Computed values

Crystal, Symmetry, System, Functional, Remark, Result
LiTlZnSe2, C2/m, "(010) surface, 8.3 Å film", GGA-PBEsol, -, surface energy 0.36 J/m²
ordered RuAs1.5P0.5, #6, "Bi substituting for P, 1 in every 4 substituted", TM, doubtful: it includes the strain energy of another functional's geometry, substitutional energy 1.67 eV